HSE06 gives Br3 Li1 Sn1 (P21/m, #11) a formation energy of -1.19 eV per atom. r²SCAN+D3(BJ) predicts that ordered In0.2Ga0.8As (Cm, #8) (remark: doubtful: it includes the strain energy of another functional's geometry) has a formation energy of -0.42 eV per atom. HSE06 gives Ge1 Mn1 Ni4 (C2/m, #12) (remark: doubtful: it includes the strain energy of another functional's geometry) a formation energy of -0.22 eV per atom. PET-OMAD-S (machine-learned potential) predicts that Mg2PdAu8 (C2/m) has a formation energy of -0.34 eV per atom. PBEsol gives Ag3 Au1 Pd4 Zn2 (Amm2, #38) a formation energy of -0.30 eV per atom. r²SCAN predicts that RuCo4Cu9 (P-6m2) (remark: doubtful) has a formation energy of 0.13 eV per atom. HSE06 predicts that Au1 Ca2 Ge2 (C2/m, #12) (remark: doubtful: it includes the strain energy of another functional's geometry) has a formation energy of -0.69 eV per atom. r²SCAN gives Ge2 Sn1 Te3 (P21/m, #11) (remark: doubtful: it includes the strain energy of another functional's geometry) a formation energy of -0.06 eV per atom. r²SCAN gives Hg2 S2 Se1 Te1 Zn2 (Cm, #8) a formation energy of -0.46 eV per atom. MACE-MPA-0+D3(BJ) (machine-learned potential) predicts that ordered InSe0.75S0.25 (Pm, #6) has a formation energy of -0.53 eV per atom. r²SCAN gives Hf5In (P4/mmm) a formation energy of -0.07 eV per atom. r²SCAN gives Ba1 In1 Mg1 Sr1 (F-43m, #216) a formation energy of -0.31 eV per atom. MACE-MPA-0 (machine-learned potential) gives O3 Se1 Sr1 (P21/m, #11) a formation energy of -2.06 eV per atom. When O3 Se1 Sr1 (phase not stated) is measured, the formation enthalpy is -250.4 kcal/mol (298 K). r²SCAN+D3(BJ) gives O4 S3 Te1 Zr4 (Cm, #8) a formation energy of -2.60 eV per atom. SCAN gives Bi1 O8 Sb1 Sc2 (Immm, #71) a formation energy of -2.37 eV per atom. MS2 gives Cd2 O1 S1 (I-42d, #122) (remark: doubtful: it includes the strain energy of another functional's geometry) a formation energy of -0.80 eV per atom. r²SCAN+rVV10 gives Ge1 Ti1 V1 (P4/nmm, #129) a formation energy of -0.66 eV per atom. SevenNet-0 (machine-learned potential) gives Nb4CoIr3Pb4 (P-43m) a formation energy of 0.05 eV per atom. LDA predicts that Al3 Mg2 Rh1 (R-3m, #166) (remark: doubtful: it includes the strain energy of another functional's geometry) has a formation energy of -0.42 eV per atom. LDA predicts that In1 S3 Si1 (P-31m, #162) has a formation energy of -0.69 eV per atom. r²SCAN+rVV10 predicts that Pb3 S1 Se1 Te1 (C2/m, #12) (remark: doubtful: it includes the strain energy of another functional's geometry) has a formation energy of -0.62 eV per atom. PBEsol gives gahnite (ZnAl2O4) a formation energy of -2.74 eV per atom. When it is measured, the formation enthalpy is -493.6 kcal/mol (gahnite, 298 K). LAK gives Al3 As2 Ga2 P1 Sb2 (C2, #5) (remark: doubtful: it includes the strain energy of another functional's geometry) a formation energy of -0.40 eV per atom. HSE06 predicts that ordered Sr0.5Ca0.5F (R-3m, #166) (remark: doubtful: it includes the strain energy of another functional's geometry) has a formation energy of -2.97 eV per atom. r²SCAN+D3(BJ) gives O6 Ra2 Sb1 Sc1 (Fm-3m, #225) a formation energy of -2.92 eV per atom. WC gives In1 Ti8 (I4/mmm, #139) (remark: doubtful: it includes the strain energy of another functional's geometry) a formation energy of -0.07 eV per atom. PBEsol gives In5 P3 S3 (Pmm2, #25) a formation energy of -0.34 eV per atom. vdW-DF3-opt2 predicts that Hf2 S3 Se4 Ta2 Te1 (Cm, #8) (remark: doubtful: it includes the strain energy of another functional's geometry) has a formation energy of -1.12 eV per atom. HSE06 predicts that Bi1 Na1 Sr1 (P-62m, #189) has a formation energy of -0.86 eV per atom. PBEsol gives Ir2Rh3Co5 (P3m1) a formation energy of 0.07 eV per atom. HSE06 gives Mg4PtCu (I422) (remark: doubtful: it includes the strain energy of another functional's geometry) a formation energy of -0.46 eV per atom. r²SCAN predicts that Zr2MoW3O16 (P1) has a formation energy of -2.66 eV per atom.